{"compound": "NbHfN2", "space_group": "Pmm2, No. 25", "method": "PET-MAD-S 1.6 (machine-learned potential)", "compression modulus [GPa]": 263}
{"compound": "Sc5GdTeO12", "space_group": "P1, No. 1", "method": "PBEsol", "compression modulus [GPa]": 164}